{"compound": "barium iron niobium oxide Ba3FeNb2O9", "space_group": "#164", "method": "r²SCAN+U", "E_f [eV/atom]": -3.09}
{"compound": "BaNiIn2", "space_group": "Cmcm", "method": "r2SCAN", "E_f [eV/atom]": -0.40}
{"compound": "potassium yttrium cobalt oxide KYCo2O5", "space_group": "#123", "method": "r²SCAN+U", "E_f [eV/atom]": -2.05}
{"compound": "magnesium chromium oxide MgCr2O7", "space_group": "#5", "method": "r2SCAN", "E_f [eV/atom]": -2.03}
{"compound": "Y-Pt compound Y5Pt3", "space_group": "#193", "method": "r2SCAN", "E_f [eV/atom]": -1.05}
{"compound": "TlYTe2", "space_group": "P-3m1", "method": "r²SCAN+rVV10", "E_f [eV/atom]": -1.21}
{"compound": "Zr-Mn-Co-Ir compound Zr2Mn3Co3Ir2", "space_group": "#160", "method": "r2SCAN", "E_f [eV/atom]": -0.45}
{"compound": "cesium potassium lutetium oxide CsK2Lu3O6", "space_group": "#63", "method": "HSE06", "E_f [eV/atom]": -2.76}
{"compound": "Fe5O12P2", "space_group": "#2", "method": "r²SCAN+U", "E_f [eV/atom]": -1.94}
{"compound": "vanadium cobalt boride V2CoB6", "space_group": "#166", "method": "PBE", "E_f [eV/atom]": -0.45}
{"compound": "scandium titanium silicide ScTiSi", "space_group": "#189", "method": "PBE", "E_f [eV/atom]": -0.64}
{"compound": "Fe-Co-Ni compound Fe2CoNi", "space_group": "#139", "method": "PBE", "E_f [eV/atom]": -0.01}
{"compound": "rubidium chromium oxide RbCrO2", "space_group": "#194", "method": "r²SCAN+rVV10", "E_f [eV/atom]": -2.10}
{"compound": "lanthanum nickel oxide La3NiO6", "space_group": "#10", "method": "r²SCAN+U", "E_f [eV/atom]": -3.06}
{"compound": "cobalt iridium sulfide CoIr2S4", "space_group": "#227", "method": "r2SCAN", "E_f [eV/atom]": -0.51}
{"compound": "AsSiTa", "space_group": "#129", "method": "PBE", "E_f [eV/atom]": -0.51}
{"compound": "Y-Al compound Y2Al", "space_group": "#62", "system": "treated as non-magnetic", "method": "r2SCAN", "E_f [eV/atom]": -0.34}
{"compound": "VO", "space_group": "R3m", "method": "r²SCAN+U", "E_f [eV/atom]": -2.07, "experiment": "VO (face-centred cubic, NaCl type, Fm-3m): formation enthalpy -432 kJ/mol, or -2.24 eV/atom (298 K)"}
{"compound": "lanthanum ruthenium arsenide LaRu2As2", "space_group": "#139", "system": "treated as non-magnetic", "method": "r2SCAN", "E_f [eV/atom]": -0.86}
{"compound": "Ta2Co3Si4", "space_group": "Cmce", "method": "r2SCAN", "E_f [eV/atom]": -0.54}
{"compound": "FNZr", "space_group": "#166", "method": "r2SCAN", "E_f [eV/atom]": -2.80}
{"compound": "Cl3H4NV", "space_group": "#147", "method": "r²SCAN+rVV10", "E_f [eV/atom]": -1.07}
{"compound": "Rh-Cu-Zn-Sn compound Rh2CuZn4Sn", "space_group": "#160", "method": "r2SCAN", "E_f [eV/atom]": -0.26}
{"compound": "ThIrIn", "space_group": "Pnma", "method": "r2SCAN", "E_f [eV/atom]": -0.86}